Computed values

WMoSe3Te [Pmc2_1], nanosheet, 2 ML by HSE06@PBE (remark: doubtful) -> E_vac − E_VBM 5.38 eV